Simulation summary

CoSi2Y (Cmcm) by r²SCAN (remark: not checked against measurements) => electron-phonon interaction constant lambda 0.473, electron–phonon transport coupling parameter λtr for current along a 0.481, transport electron-phonon coupling constant λtr along b 0.524, c-axis transport electron–phonon coupling constant 0.478, ω_log 19.2 meV
D1a Ni4W by RPBE (remark: not checked against measurements) => electron-phonon interaction constant lambda 0.223, electron–phonon transport coupling parameter λtr for current along a 0.271, c-axis transport electron–phonon coupling constant 0.278, ω_log 20.3 meV